compound, symmetry, theory, result
Ca2Ni3Ge2, #12, r2SCAN, real part of the dielectric function at 633 nm -1.9; absorptive part ε_2 of the complex permittivity for 633 nm light 13
SrCaCu3, #63, r2SCAN, Cu 3d orbital occupancy per atom 9.9; centroid of the occupied Cu 3d PDOS (E_F = 0) -2.96 eV